Calculated properties

We ran HSEsol on a (0 0 1)-oriented PtCaSi surface (P2_13, no. 198) (slab thickness = 12.6 Å) and found that its density of electronic states g(E) within roughly 0.2 eV on either side of the Fermi level is 0.365 states/eV per atom.
We ran r2SCAN on a (0001)-oriented Ni2Co surface (P-3m1, no. 164) (slab thickness = 6.0 Å) and found that its density of electronic states g(E) within roughly 0.2 eV on either side of the Fermi level is 0.881 states/eV per atom, its spin polarisation near the Fermi level is -67.76 % and its highest spin moment of any atom is 1.906 Bohr magnetons.
We ran PBEsol on the (010) surface of TaNbMo2 (Cmm2) (4.6 Å film) and found that its density of electronic states g(E) within roughly 0.2 eV on either side of the Fermi level is 1.227 states/eV per atom.
When the (110) surface of Mo2C (Pnnm) (10.4 Å film) is calculated with HSE06, the density of electronic states g(E) within roughly 0.2 eV on either side of the Fermi level is 0.456 states/eV per atom.